monoclinic Cs1 Ge1 O3 Rb1 (C2/m); DFT (r2SCAN); E(VB) − E(VB−1): 0.00 eV
rhombohedral Dy3 Hf1 S8 Tl3 (R-3m); r2SCAN+rVV10; electron occupation of the 6s subshell per thallium atom: 1.9; occupied Tl 6s band center relative to the valence band maximum: -4.45 eV; electron occupation of the 6p subshell per thallium atom: 0.9; electron occupation of the 5d subshell per dysprosium atom: 1.8; electron occupation of the 5d subshell per hafnium atom: 2.5; electron occupation of the 3p subshell per sulfur atom: 4.7
tetragonal Co1 Rh1 W2 (P4/mmm); DFT (r2SCAN); Drude plasma energy ħΩ_p: 5.86 eV; root-mean-square Fermi velocity: 6.32 ×10⁵ m/s; figure of merit ρ_0λ: 9.67 ×10⁻¹⁶ Ω m²; lowest plasma frequency ω_p: 4.34 eV; ω_p,max: 6.49 eV; product of resistivity and electron mean free path along the most favourable axis: 8.22 ×10⁻¹⁶ Ω m²
tetragonal Co4 Ge6 Mn1 (I-42m); DFT (r2SCAN); ρλ along the worst axis: 43.9 ×10⁻¹⁶ Ω m²; charge-current spin polarization P_j: 4 %